Simulation summary

layered hexagonal (held flat) Al0.83Sc0.17N with Gd on 4.17% of the cation sites, stress-free, one quasi-random Al38Sc8Gd2N48 cell
functional: HSE06 on r²SCAN+rVV10 geometries
remark: not checked against measurements
energy relative to the wurtzite phase: 168.9 meV per formula unit

AlN, layered hexagonal, buckling suppressed by constraint, Er dopant on 33.3% of cation sites, stress-free, one quasi-random Al32Er16N48 cell
functional: PBEsol
remark: not checked against measurements
energy relative to the wurtzite phase: 162.5 meV per formula unit

layered hexagonal (held flat) Al0.83Sc0.17N with Y on 8.33% of the cation sites, stress-free, one quasi-random Al36Sc8Y4N48 cell
functional: PBEsol
remark: not checked against measurements
energy relative to the wurtzite phase: 112.4 meV per formula unit

zinc blende Al0.75Sc0.25N with Y on 16.7% of the cation sites, stress-free, one quasi-random Al28Sc12Y8N48 cell
functional: r²SCAN+rVV10
remark: not checked against measurements
energy relative to the wurtzite phase: 127.2 meV per formula unit

zinc blende GaN with Mg on 4.17% of the cation sites and Nb on 2.08% of the cation sites, stress-free, one quasi-random Ga45Mg2NbN48 cell
functional: r2SCAN
remark: not checked against measurements
energy relative to the wurtzite phase: 25.9 meV per formula unit

zinc-blende-structured Al0.75Sc0.25N with 4.17 compensating cation vacancies per 100 cation sites and 4.17 compensating N vacancies per 100 N sites, stress-free, one quasi-random Al34Sc12N46 cell
functional: r²SCAN+rVV10
remark: not checked against measurements
energy relative to the wurtzite phase: 112.4 meV per formula unit

Mg/Mo co-doped rocksalt AlN with 25% Mg and 8.33% Mo on the cation sites, stress-free, one quasi-random Al32Mg12Mo4N48 cell
functional: HSE06 on r²SCAN+rVV10 geometries
remark: the same calculation in r2SCAN+rVV10 missed its lab check
energy relative to the wurtzite phase: 93.7 meV per formula unit

layered hexagonal (held flat) Al0.75Sc0.25N with Zn on 8.33% of the cation sites and Si on 8.33% of the cation sites, stress-free, one quasi-random Al28Sc12Si4Zn4N48 cell
functional: HSE06 on r²SCAN+rVV10 geometries
remark: not checked against measurements
energy relative to the wurtzite phase: 151.5 meV per formula unit

layered hexagonal Al0.75Sc0.25N with Hf donors on 6.25% of the cation sublattice and compensating metal-site vacancies on 2.08% of it, flat layers imposed, stress-free, one quasi-random Al32Sc12Hf3N48 cell
functional: PBEsol
remark: not checked against measurements
energy relative to the wurtzite phase: 47.9 meV per formula unit

zinc-blende-type Ga0.75Sc0.25N alloyed with Al at a cation fraction of 8.33%, stress-free, one quasi-random Ga32Sc12Al4N48 cell
functional: r²SCAN+rVV10
remark: not checked against measurements
energy relative to the wurtzite phase: 53.4 meV per formula unit

Ca-doped rocksalt ZnO with 25% of the cation sites substituted, stress-free, one quasi-random Zn36Ca12O48 cell
functional: r²SCAN+rVV10
remark: this method missed its lab check
energy relative to the wurtzite phase: 43.3 meV per formula unit

Ca/V co-doped rocksalt AlN with 16.7% Ca and 8.33% V on the cation sites, stress-free, one quasi-random Al36Ca8V4N48 cell
functional: LDA
remark: the same calculation in r2SCAN+rVV10 missed its lab check
energy relative to the wurtzite phase: 178.9 meV per formula unit

rocksalt AlN with O on 6.25% of the anion sites and compensating vacancies on 2.08% of the cation sites, stress-free, Al47N45O3 cell
functional: r2SCAN
remark: the same calculation in r2SCAN+rVV10 missed its lab check
energy relative to the wurtzite phase: 330.5 meV per formula unit

Ga0.75Sc0.25N, layered hexagonal, buckling suppressed by constraint, Gd dopant on 12.5% of cation sites, stress-free, one quasi-random Ga30Sc12Gd6N48 cell
functional: PBEsol
remark: not checked against measurements
energy relative to the wurtzite phase: 177.9 meV per formula unit

layered hexagonal (held flat) GaN with Mg on 16.7% of the cation sites and Nb on 8.33% of the cation sites, stress-free, one quasi-random Ga36Mg8Nb4N48 cell
functional: r2SCAN
remark: not checked against measurements
energy relative to the wurtzite phase: 326.1 meV per formula unit

Al0.75Sc0.25N in the zinc blende structure with beryllium occupying 18.8% of the cation sites and compensating vacancies at 6.25% of the nitrogen sites, stress-free, one quasi-random Al27Sc12Be9N45 cell
functional: PBEsol
remark: not checked against measurements
energy relative to the wurtzite phase: 74.1 meV per formula unit

layered hexagonal (held flat) GaN with Lu on 50% of the cation sites, stress-free, one quasi-random Ga24Lu24N48 cell
functional: HSE06 on r²SCAN+rVV10 geometries
remark: not checked against measurements
energy relative to the wurtzite phase: 138.2 meV per formula unit

AlN constrained to the flat-layered hexagonal structure with B (16.7% of total cations) segregated to every second cation layer along [0001], stress-free, Al40B8N48 cell
functional: r²SCAN+rVV10
remark: not checked against measurements
energy relative to the wurtzite phase: 312.4 meV per formula unit

zinc-blende-type AlN alloyed with B at a cation fraction of 6.25%, stress-free, one quasi-random Al45B3N48 cell
functional: r2SCAN
remark: not checked against measurements
energy relative to the wurtzite phase: 45.5 meV per formula unit

Al0.67Sc0.33N:Mg,O (layered hexagonal, planarity enforced, Mg = 4.17% of cations, O = 4.17% of anions), stress-free, one quasi-random Al30Sc16Mg2N46O2 cell
functional: r2SCAN
remark: not checked against measurements
energy relative to the wurtzite phase: 73.9 meV per formula unit

sphalerite-structure GaN:(Sr,Ti) with 12.5 at.% Sr and 12.5 at.% Ti relative to all cations, stress-free, one quasi-random Ga36Sr6Ti6N48 cell
functional: r2SCAN
remark: not checked against measurements; sensitive to the k-mesh or electronic state
energy relative to the wurtzite phase: 24.9 meV per formula unit

Mg-doped rocksalt ZnO with 4.17% of the cation sites substituted, stress-free, one quasi-random Zn46Mg2O48 cell
functional: r2SCAN
remark: the same calculation in r2SCAN+rVV10 missed its lab check
energy relative to the wurtzite phase: 188.6 meV per formula unit

zinc-blende-type GaN alloyed with Sc at a cation fraction of 58.3%, stress-free, one quasi-random Sc28Ga20N48 cell
functional: PBEsol
remark: not checked against measurements
energy relative to the wurtzite phase: 120.9 meV per formula unit

GaN, layered hexagonal, buckling suppressed by constraint, Yb dopant on 8.33% of cation sites, stress-free, one quasi-random Ga44Yb4N48 cell
functional: LDA
remark: not checked against measurements
energy relative to the wurtzite phase: 407.6 meV per formula unit